{"compound": "ZnGaZrN3", "space_group": "#186", "method": "derived from HSE06, and from the study of doping limits (r²SCAN, against HSE06's band edges)", "energy difference between the n-type and p-type doping limits [eV]": 0.74}
{"compound": "Mo16Ru19Ir18Zn27", "space_group": "#38", "system": "(100) face", "method": "RPBE", "C adsorption energy (RPBE) [eV]": 3.06}